Simulation summary

r²SCAN+rVV10 run on CaPbBr₄ (No. 12) finished: effective mass of electrons = 0.66 mₑ
r²SCAN+U run on FeOF (Pmn21) finished: effective mass of electrons = 15.00 mₑ
r²SCAN+U run on CuMg₃₀VO₃₂ (No. 47) finished: effective mass of electrons = 17.00 mₑ
r²SCAN+U run on chromium tantalate (No. 13) finished: effective mass of electrons = 1.80 mₑ
r²SCAN run on NaPtAlO₄ (No. 74) finished: effective mass of electrons = 1.30 mₑ
r²SCAN+rVV10 run on Tl2BiScTe4 (P2/m) finished: effective mass of electrons = 0.30 mₑ
r²SCAN+rVV10 run on FrPb₂F₅ (No. 139) finished: effective mass of electrons = 0.42 mₑ
r²SCAN run on potassium nitrite (No. 14) finished: effective mass of electrons = 7.30 mₑ
r²SCAN run on Sr₂ScRuO₆ (No. 12) finished: effective mass of electrons = 0.78 mₑ
r²SCAN run on Y3AgO6 (P-1) finished: effective mass of electrons = 1.90 mₑ
r²SCAN run on ordered Na₀.₅Li₀.₅PdF₃ (No. 146) finished: effective mass of electrons = 4.80 mₑ
r²SCAN run on GdYCu₂O₂Se₂ (No. 99) finished: effective mass of electrons = 0.31 mₑ
r²SCAN+rVV10 run on C₁₂H₁₀Cl₂N₆S₂Zn (No. 15) finished: effective mass of electrons = 4.50 mₑ
r²SCAN run on KCuHfSeS2 (Cmcm) finished: effective mass of electrons = 0.74 mₑ
r²SCAN+rVV10 run on ordered KI₀.₅Cl₀.₅ (No. 166) finished: effective mass of electrons = 0.41 mₑ
r²SCAN+rVV10 run on C₂₀H₂₄As₂Cl₂O₄S₄ (No. 2) finished: effective mass of electrons = 3.50 mₑ
r²SCAN+rVV10 run on C₆H₁₁BrO₂ (No. 14) finished: effective mass of electrons = 8.70 mₑ
r²SCAN+rVV10 run on Li₂NpSnBr₈ (No. 2) finished: effective mass of electrons = 22.00 mₑ
r²SCAN run on AgCu2F6 (P21/c) finished: effective mass of electrons = 11.00 mₑ
r²SCAN run on Bi₄V₂O₁₁ (No. 2) finished: effective mass of electrons = 1.30 mₑ
r²SCAN run on Y(SeO₃)₂ (No. 14) finished: effective mass of electrons = 9.60 mₑ
r²SCAN+U+rVV10 run on CsNaMoBr₆ (No. 149) finished: effective mass of electrons = 2.70 mₑ
r²SCAN run on zirconium phosphate sulfate (No. 7) finished: effective mass of electrons = 13.00 mₑ
r²SCAN run on Ba₂BiScO₆ (No. 225) finished: effective mass of electrons = 0.56 mₑ